First-principles data

An In atom (neighbours O at 2.08, 2.11, 2.14, 2.20 and 2.32 Å; nearest metal Zn at 2.76 Å; 3.59 Å from the defect) at an O vacancy with one H 3.9 Å away (charge 0; as H on metal; the missing O was bonded to 1 In, 2 Ga and 1 Zn; the metals nearest to the vacant site are In at 2.0 Å, Zn at 2.3 Å, Zn at 2.4 Å, In at 2.6 Å and Zn at 3.5 Å) in low-density non-crystalline InGaZnO4 (mass density 5.24 g/cm³) was studied in HSE06 on r²SCAN geometries (remark: a learned potential made the glass; it may ionize in a larger cell; this form is never the stable one in HSE06), where its integrated s spin density within the atom's PAW sphere equals 0.010 electrons, its p component of the local spin magnetization in the PAW sphere equals 0.001 electrons and its d-orbital spin population in the atom's PAW sphere equals 0.000 electrons.